With r2SCAN+rVV10, we obtain for the reaction Si-O + HBr → Si-Br + H-O of one molecule with one Si-O bond in Si₂₇C₁₈O₄₅H₅₄ model of organosilicate glass (SiCOH) with a methyl-to-silicon ratio of 2:3 (single representative site, Si-O length 1.62 Å, attacked Si coordination 3 O + 1 C, leaving O coordination 2 Si, Si-O-Si angle 150 deg, intact molecule beside the bond) (remark: the glass is a bond-switching model) an internuclear distance r between the attacked silicon and the leaving oxygen of 1.62 Å, an interatomic distance from the attacked Si center to the Br of the reacting molecule of 5.55 Å, a distance of the transferred hydrogen atom from the molecule's bromine atom of 1.43 Å and a separation between the departing oxygen and the hydrogen being transferred of 3.45 Å.
Calculations on the reaction Si-O + HF → Si-F + H-O of one molecule with one Si-O bond in densified vitreous SiO₂ (at one 1.64 Å bond picked for a low product, with the attacked Si bonded to 4 O, and the leaving O to 2 Si at an angle of 123° to the bond, with the molecule beside it, before it reacts) with r2SCAN+rVV10 (remark: the glass is a bond-switching model) yield an internuclear distance r between the attacked silicon and the leaving oxygen of 1.65 Å, an interatomic distance from the attacked Si center to the F of the reacting molecule of 2.43 Å, a distance of the transferred hydrogen atom from the molecule's fluorine atom of 0.96 Å and a separation between the departing oxygen and the hydrogen being transferred of 2.25 Å.